Q: What does DFT (PBEsol) give for LaPdGaAl2 [No. 44]?
A: The E_form is -0.7 eV/atom.

Task: estimate the PET-OMAD-S (machine-learned potential) result for Sr3CaAu2Sb2 [No. 115].
Answer: E_form -0.9 eV/atom

Q: What does hybrid DFT (HSE06) give for Ca6NiPd2In3 [Cmmm]?
A: The E_form is -0.5 eV/atom.

Task: estimate the rVV10 result for NbO2F [Cc].
Answer: E_form -3.0 eV/atom

Q: What does SevenNet-0+D3(BJ) (machine-learned potential) give for Sc2YAl2N5 [No. 160]?
A: The E_form is -1.6 eV/atom.

Task: estimate the RPA@r2SCAN result for RuPt4 [No. 87].
Answer: E_form 0.0 eV/atom

Task: estimate the AM05 result for Ti2Ni3 [C2/m] (remark: doubtful: it includes the strain energy of another functional's geometry).
Answer: E_form -0.4 eV/atom

Task: estimate the BLYP result for Zn3PdAg [No. 15] (remark: doubtful: it includes the strain energy of another functional's geometry).
Answer: E_form -0.1 eV/atom

Task: estimate the TM result for Ba2Ag2Al [Immm].
Answer: E_form -0.2 eV/atom

Task: estimate the DFT (r2SCAN) result for HfZrRu2Sn2 [P-4m2].
Answer: E_form -0.4 eV/atom

Task: estimate the hybrid DFT (HSE06) result for HgInBr [No. 216].
Answer: E_form -0.4 eV/atom

Q: What does DFT (LDA) give for CaAl2Bi2 [No. 166]?
A: The E_form is -0.3 eV/atom.

As measured, Na2PtBr6 (phase not stated) has a formation enthalpy of -221.8 kcal/mol (298 K).
Task: estimate the DFT (LDA) result for disodium hexabromoplatinate (Na2PtBr6) [No. 148].
Answer: E_form -1.2 eV/atom

Task: estimate the hybrid DFT (HSE06) result for Ba2ScAgO4 [P4/mmm].
Answer: E_form -2.6 eV/atom

Q: What does optB88-vdW give for VWO5 [No. 38] (remark: doubtful: it includes the strain energy of another functional's geometry)?
A: The E_form is -2.2 eV/atom.

Q: What does DFT (r2SCAN) give for La2RuGe [No. 38]?
A: The E_form is -0.6 eV/atom.

Q: What does DFT (r2SCAN) give for TiNb2Ta2N5 [No. 156]?
A: The E_form is -1.4 eV/atom.

Task: estimate the MACE-MPA-0 (machine-learned potential) result for Al4Ga [No. 87].
Answer: E_form 0.0 eV/atom

Q: What does DFT (r2SCAN) give for SnSi7 [No. 35]?
A: The E_form is 0.2 eV/atom.

Q: What does PET-OMAD-S (machine-learned potential) give for BeMg4S4Te [No. 160]?
A: The E_form is -1.1 eV/atom.

Task: estimate the DFT (PBEsol) result for Ba3Ga3Ge2SbO14 [No. 150].
Answer: E_form -2.2 eV/atom

Task: estimate the SevenNet-0 (machine-learned potential) result for AlGaSe5 [No. 82].
Answer: E_form -0.5 eV/atom

Task: estimate the DFT (PBEsol) result for CsHHfF6 [P1].
Answer: E_form -3.1 eV/atom

Task: estimate the r2SCAN+D4 result for Ag3SbS2TeSe [P1] (remark: doubtful: it includes the strain energy of another functional's geometry).
Answer: E_form -0.1 eV/atom